1. copper gallium aluminum oxide (CuGa2Al3O8) [P1]: DFT (r2SCAN) (remark: doubtful) hole effective mass (harmonic mean over directions) 6.007 mₑ
2. copper bismuth telluride (CuBiTe2) [R3m]: DFT (PBE) atomic volume 34 Å³ per atom
3. strontium calcium tungsten oxide (SrCaW2O6) [P4/mmm]: DFT (PBE) density of electronic states g(E) within roughly 0.2 eV on either side of the Fermi level 0.306 states/eV per atom
4. titanium nitride (TiN): DFT-LDA bulk elastic modulus 319 GPa; vs experimental value: bulk modulus = 270 GPa (polycrystal, 298 K)
5. lanthanum lutetium aluminum oxide (La2LuAlO6) [C2/m], uniaxially strained by -3.6% along [010]: DFT (r2SCAN) (remark: doubtful) hole effective mass (harmonic mean over directions) 1.263 mₑ
6. Ag2F6Si [Fm-3m]: PBEsol+D3 ν (Hill average) 0.358, longitudinal wave speed cL in a polycrystal 3.848 km s⁻¹, isotropic aggregate VS 1.811 km s⁻¹, elastic Debye temperature θD 265.0 K
7. Br2MnO2Zr [Pmm2]: vdW-DF-cx (remark: doubtful) hole effective mass (harmonic mean over directions) 1.662 mₑ
8. bismuth nickel gallium oxide (Bi2Ni2Ga2O9) [Pbam]: PBE+U maximum site-projected spin moment 1.320 Bohr magnetons
9. AlAs2Ga2P [Imm2]: DFT (PBE) formation energy -0.4 eV/atom
10. B2 AlIr: PET-OMAD-S (machine-learned potential) atomic volume 13 Å³ per atom
11. Cu3SSe3Ta [R3m]: DFT (PBEsol) calculated direct gap Eg,dir 2.038 eV
12. B2 NiMn [Pm-3m], at 4 GPa: DFT (PBE) total DOS at the Fermi energy 0.803 states/eV per atom, average Fermi velocity 3.442 10⁵ m/s, electron spin polarization in an energy window around EF -70.20 %, maximum site-projected spin moment 3.384 Bohr magnetons